Computed values

ordered Mg0.5Cd0.5S0.5Se0.5 (Cm), Mg-site Cu (next to 1 S and 3 Se), 1 out of 8 by r2SCAN -> substitution energy E_sub 3.21 eV
Ga2S3 (gallium(III) sulfide) (Cm), Ga-site Ge (site 4 of 4), 1 out of 12 by r2SCAN -> substitution energy E_sub 2.38 eV
Zn3Ta2O8 (C2/c), Ta-site Pd, 1 out of 4 by mBEEF (remark: doubtful: it includes the strain energy of another functional's geometry) -> substitution energy E_sub 10.09 eV
Ge3Si (Pmma), Ga substituting for Ge (site 3 of 3), 1 in 24 by r2SCAN+SOC (remark: doubtful: it includes the strain energy of another functional's geometry) -> substitution energy E_sub 0.33 eV
AlP (aluminum phosphide) (P4_2/mnm), P-site S, 1 out of 32 by HSE06 (remark: doubtful) -> substitution energy E_sub 0.56 eV
CrNbCN (P4/mmm), N-site P, 1 out of 8 by PBEsol -> substitution energy E_sub 2.38 eV
ordered Mg0.25Cd0.5Hg0.25Te (Amm2), Cd-site Zn, 1 out of 8 by HSE06 (remark: doubtful: it includes the strain energy of another functional's geometry) -> substitution energy E_sub 0.01 eV
Zr5Al2Sb (Fmmm), Sb-site Sn, 1 out of 4 by HSE06 (remark: doubtful: it includes the strain energy of another functional's geometry) -> substitution energy E_sub 0.83 eV
Nb6NiAu (Pm-3), Co substituting for Ni, 1 in 4 by PET-OMat-S (machine-learned potential) -> substitution energy E_sub 0.21 eV
MgNiAu6 (P4/mmm), Al substituting for Mg, 1 in 4 by HSE06 -> substitution energy E_sub 0.67 eV
K2H2AlOF5 (Cmcm), Al-site In, 1 out of 4 by SCAN+rVV10 (remark: doubtful: it includes the strain energy of another functional's geometry) -> substitution energy E_sub 5.10 eV
Ru2PtCuAl2 (P4/mmm), Pt-site Pd, 1 out of 4 by PBEsol -> substitution energy E_sub 0.13 eV